Task: estimate the binary-encounter-Bethe (BEB) theory on G0W0 levels//ωB97X-D3(BJ) result for gaseous RhMe(CO)2 (name: dicarbonyl(methyl)rhodium) (remark: not checked against measurements).
Answer: total electron-impact ionization cross section at 10 eV 0.370 Å², total electron-impact ionization cross section at 12 eV 1.38 Å², total electron-impact ionization cross section at 15 eV 2.93 Å², total electron-impact ionization cross section at 20 eV 6.07 Å², total electron-impact ionization cross section at 30 eV 10.9 Å² and total electron-impact ionization cross section at 50 eV 14.9 Å²

Q: What does binary-encounter-Bethe (BEB) theory on G0W0 levels//ωB97X-D3(BJ) give for gaseous SiF2(OH) (name: difluoro(hydroxo)silicon) (remark: not checked against measurements)?
A: The total electron-impact ionization cross section at 10 eV is 0.00250 Å², the total electron-impact ionization cross section at 12 eV is 0.128 Å², the total electron-impact ionization cross section at 15 eV is 0.365 Å², the total electron-impact ionization cross section at 20 eV is 1.37 Å², the total electron-impact ionization cross section at 30 eV is 3.47 Å² and the total electron-impact ionization cross section at 50 eV is 5.61 Å².

Q: What does binary-encounter-Bethe (BEB) theory on G0W0 levels//ωB97X-D3(BJ) give for gaseous CoS2 (name: cobalt disulfide) (remark: not checked against measurements; a ground state's spin is unsure)?
A: The total electron-impact ionization cross section at 10 eV is 0.0733 Å², the total electron-impact ionization cross section at 12 eV is 0.925 Å², the total electron-impact ionization cross section at 15 eV is 2.76 Å², the total electron-impact ionization cross section at 20 eV is 5.22 Å², the total electron-impact ionization cross section at 30 eV is 8.41 Å² and the total electron-impact ionization cross section at 50 eV is 10.7 Å².